Formula, Symmetry, System, Theory, Remark, Result
single Co adatom on 1 ML pseudomorphic W/Ru(0001), -, -, transition-state theory on RPBE with r2SCAN+rVV10's prefactor, not checked against measurements; functionals disagree on its spin; the added element's arrangement is assumed, rate per path of hopping in the easiest direction (25 °C) 1.4e+09 s⁻¹; rate per path of hopping in the easiest direction (100 °C) 6.6e+09 s⁻¹; rate per path of hopping in the easiest direction (250 °C) 3.7e+10 s⁻¹; rate per path of hopping in the easiest direction (400 °C) 9.8e+10 s⁻¹
a free-standing (011) film of 8 cation layers cut from polar orthorhombic (Pca21) HfO2, -, "polar axis c, with 1 × (OH⁻ added on the positive face and H⁺ added on the negative face) per 37 Å² cell", LDA on r2SCAN+rVV10 geometries, "not checked against measurements; rough, as the bare film leaves this phase", "energy change from the bare film (per pair of charges put on the faces, taking up H2O, negative if favorable) -1.432 eV"
"ZrO2 (polar orthorhombic, Pca2_1) co-doped with Ga on 3.12% and Sc on 3.12% of cation sites, with charge-compensating vacancies on 1.56% of the O sublattice", -, "stress-free, one quasi-random Zr30GaScO63 cell", HSE, -, mean static permittivity (at fixed strain) 25.2; static permittivity along the long axis a (at fixed strain) 21.0; static permittivity along b (at fixed strain) 26.0; static permittivity along the polar axis c (at fixed strain) 28.4
alpha-quartz SiO2, P3221, "C on Si's site next to interstitial Cu, charge 0, spin 1/2, about C2 symmetry, nucleus: O with 1 C at 1.28 Å and 1 Si at 1.67 Å, 2.82 Å from the atom with the most spin, mean of 2 alike", PBEsol on HSE06 geometries, "the sign means little, as η is near 1", quadrupole coupling eQVzz/h of ¹⁷O -7.10 MHz
transfer of one N(CH3)2 ligand from adsorbed Al(N(CH3)2)2Cl to the Al/Rh-terminated RhAl(110) surface to leave adsorbed Al(N(CH3)2)Cl, -, -, optB88-vdW//rev-vdW-DF2, this method puts whole depositions too far uphill, reaction energy (each species adsorbed separately) 0.28 eV
bare amorphous InGaZnO4, -, "surface O atom (bonded to Ga, Zn and In, and to Ga of the adsorbate; 1.8 Å below the adsorbate-free surface's top heavy atom) beside reacted GaMe3 (split into C2H6Ga (on O) and CH3 (on Ga)), coverage 0.86 per nm²", HSE06 ΔSCF on r2SCAN+rVV10 geometries, "its lab check passed, but had no case like this; one small patch, and a learned potential made the glass; other products may be lower", "core-level O 1s binding energy (from the vacuum level of the adsorbate-free surface, calibrated to one measured line) 536.70 eV; core-level O 1s binding-energy shift (relative to the substrate's own line) 0.65 eV"
amorphous In-Ga-Zn-O (In:Ga:Zn = 4:1:1), -, "In atom (bonded to 6 O; 2.83 Å from the defect) at an O vacancy holding two H (charge +2; as one H on metal and a hydroxyl; the missing O was bonded to 2 In, 1 Ga and 1 Zn; nearest metals In at 1.6 Å, Ga at 2.4 Å, In at 2.5 Å, Zn at 2.8 Å and In at 3.7 Å)", LAK on r2SCAN geometries, "such values missed their lab check, which had only other elements; a learned potential made the glass", quadrupole coupling C_Q of ¹¹⁵In 176 MHz
ZnO (wurtzite), -, (0001) film at 0% biaxial strain, r²SCAN, not checked against measurements, electromechanical coupling kt² 7.8 %
single CO molecule on free-standing 1L h-BN with a triangular N-centred four-atom vacancy whose 6 edge atoms are replaced by O, -, -, transition-state theory on rev-vdW-DF2 on r2SCAN+rVV10 geometries, "not checked against measurements; rough, by a factor of ten or more; no tunnelling", "log10 of the rate of crossing the barrier through the sheet in s⁻¹ (per opening, from the gas at 1 bar, 25 °C) -9.0; log10 of the rate of crossing the barrier through the sheet in s⁻¹ (per opening, from the gas at 1 bar, 400 °C) -1.3"
interstitial H in amorphous In-Zn oxide (In:Zn = 1:2), -, "charge -1, as a hydroxyl whose O is bonded to Zn at 1.98 Å, Zn at 2.12 Å, In at 2.57 Å, with the next O 2.33 Å from H", r²SCAN, a learned potential made the glass; this method's wavenumbers just missed their lab check, harmonic O-H stretch wavenumber 3619 cm-1; O-H bond length 0.973 Å; Bader charge of H 0.57 e
reaction Ni(tmeda)Cl2(g) + 5 SiH2I2(g) → NiSi2(s) + tmeda(g) + 1/2 SiCl4(g) + 5/2 SiI4(g) + 5 H2(g), -, tmeda: tetramethylethylenediamine, r2SCAN+rVV10//rev-vdW-DF2, "this method missed its lab check, putting depositions too far uphill", electronic reaction energy -1.55 eV; reaction free energy with each gas at 1 bar (200 °C) -3.04 eV; reaction free energy with each gas at 1 bar (300 °C) -3.29 eV; reaction free energy with each gas at 1 bar (400 °C) -3.56 eV
initially unpassivated NiAl(110) with sulfur adsorbed to an areal density of 13.0 atoms/nm², -, 0.92 nm² cell, r2SCAN+rVV10, "a rebuilt layer, which a real surface needn't reach", number of broken back bonds in the cell 30
"Si(110), with one H on each top Si atom", -, "etch step (*Si)(*SiH)2SiF + H2O(g) → (*SiH)2SiF(OH) + *SiH (H2O breaking the Si-Si back bond), 1.25 nm² cell", r2SCAN+rVV10, "its k-points omit Γ, so the gap may be too wide", "highest occupied level of the slab (before the step, relative to vacuum) -5.45 eV; lowest unoccupied level of the slab (before the step, relative to vacuum) -3.37 eV"
the gas-phase reaction [SnMe2]2 → 2 SnMe2, -, -, r2SCAN-D4//PBE0-D3(BJ), -, dissociation enthalpy at 298 K 123.9 kJ/mol
single Cl adatom on a freestanding 1T-SnSe2 monolayer, -, -, HSE, not checked against measurements, formation energy when neutral (from Cl2 gas) 0.51 eV
gaseous Cu(OH)(Me-amd)⁻, -, "singlet, rearranged, anion of: (N,N'-dimethylacetamidinato)(hydroxo)copper", ωB97X-D3(BJ), -, zero-point energy 3.901 eV
"cleavage of hydrogen from surface-bound CH2CHCH, with CHCHCH and H both staying adsorbed, on TaSi2(10-12) terminated by silicon", -, -, r2SCAN+rVV10//rev-vdW-DF2, the same calculation in rev-vdW-DF2 missed its lab check, activation barrier from the adsorbed reactant 0.72 eV
amorphous Al2O3 with 7.2 OH per nm², -, "O atom (bonded to H and C; donating an H bond to O) of intact adsorbed HCOOH, coverage 0.90 per nm²", r2SCAN ΔSCF on r2SCAN+rVV10 geometries, "one small patch, and a learned potential made the glass; the surface is metastable, as it has a lower form; at best metastable, as a reacted form is lower; less sure, as electrons probably drifted into a level that the hole pulls down", "core-level O 1s binding energy (from the vacuum level of the adsorbate-free surface, calibrated to one measured line) 539.62 eV; core-level O 1s binding-energy shift (relative to the substrate's own line) 3.59 eV; final-state (screening) part of the O 1s shift (relative to the substrate's own line) 0.87 eV"
polar orthorhombic (Pca21) HfO2 with Y on 3.12% of the cation sites and F on 1.56% of the anion sites, -, "stress-free, one quasi-random Hf31YO63F cell, uniform polarization reversal with the polar and spacer layers swapping roles", r2SCAN+rVV10, not checked against measurements; another path to the same state is lower, switching barrier 96.5 meV per formula unit
amorphous oxide of In and Zn in the atomic ratio 5:1, -, "O atom (of a hydroxyl; neighbours In at 2.19 Å (which has 5 O), In at 2.24 Å (6 O), In at 2.32 Å (3 O); H at 1.008 Å; 1.01 Å from the defect) at interstitial H (charge -1; as a hydroxyl; nearest metals In at 2.4 Å, In at 2.6 Å, In at 2.6 Å, In at 2.9 Å and In at 3.0 Å)", HSE06 on r2SCAN geometries, "such values missed their lab check; a learned potential made the glass; it may ionize in a larger cell; metals trap two of the electrons, and in HSE06 such forms are almost never as stable as charge +1; includes a lasting rearrangement of the glass", quadrupole coupling C_Q of ¹⁷O 4.78 MHz; field-gradient asymmetry η 0.67
"bare cubic TaN(100), distorted versus amorphous Si3N4 with 4.3 NH2 and 4.3 NH per nm²", -, "initial uptake of MoF6 with no inhibitor, precursor at 10 Pa", transition-state theory on optB88-vdW//r2SCAN+rVV10 (no better than guessing on published processes), "r2SCAN+rVV10 missed its lab check on sticking probabilities; first steps on ideal surfaces, not a film's selectivity; one patch of a glass that a learned potential made; the slab has a lower form; this approach missed its lab check on selectivity; uptake on TaN(100) may be too high", log10 of the uptake rate on TaN(100) over that on Si3N4 (250 °C) 0.5; log10 of the uptake rate on TaN(100) over that on Si3N4 (400 °C) 1.8
4H-SiC, P63mc, "Ga on C's site, 4H polytype, hexagonal (h) C site, charge -1, no free-carrier scattering, 1e20 defects/cm³, averaged over directions", r2SCAN + T-matrix and Boltzmann transport, this method missed its lab check on dopants that give free carriers; the defect's scattering is probably a little low, lattice thermal conductivity at 300 K (with only the defect's force-constant change) 274 W/(m K)
bare RuAl(110), -, "surface Al atom (bonded to 6 Ru and 4 Al, and to Cl of the adsorbate; 0.1 Å below the adsorbate-free surface's top heavy atom) beside reacted TaCl5 (split into Cl4Ta (on Al and Ru) and Cl (on Al and Ru)), coverage 1.00 per nm²", RPBE ΔSCF on r2SCAN+rVV10 geometries, "its lab check passed, but had no case like this; other products may be lower", core-level Al 2p3/2 binding-energy shift (relative to the substrate's own line) 0.73 eV
the reaction CHNH* → HCN* + H* on Ni/Si-terminated NiSi(111), -, -, harmonic transition-state theory on r2SCAN+rVV10//rev-vdW-DF2, the same calculation in rev-vdW-DF2 missed its lab check on barriers, "log10 of the forward rate constant in s⁻¹ (200 °C) -1.1; log10 of the forward rate constant in s⁻¹ (300 °C) 1.5; log10 of the forward rate constant in s⁻¹ (400 °C) 3.4; log10 of the backward rate constant in s⁻¹ (300 °C, per site at unit coverages) -2.2"